Computed values

* BaBOF3 (P21/c), element: B, hole: whole: r2SCAN, with a whole hole first inflection point of the B K-edge with a full core hole 197.0 eV, position of the first B K-edge XANES peak (full core hole) 197.4 eV, absorption cross-section at the first B K-edge peak with a full core hole 13.276 Mb, position of the most intense feature in the boron K-edge spectrum calculated with a full 1s hole 197.4 eV